Computed values

Calculations on Bi on Ge's site next to P on Ge's site in diamond-cubic Ge (Fd-3m) (at the measured lattice, charge +1, spin 1/2, about Cs symmetry, nucleus: Ge with 3 Ge at 2.43 Å and 1 Bi at 2.70 Å, 4.48 Å from the atom with the most spin) with PBEsol on HSE06 geometries (remark: this charge is never the stable one; rough, as it's sensitive to the k-mesh; the isotropic part lacks core polarization) yield an isotropic ⁷³Ge hyperfine constant of -0.58 MHz and an anisotropic ⁷³Ge hyperfine coupling constant b (A∥ = a + 2b) of -2.24 MHz.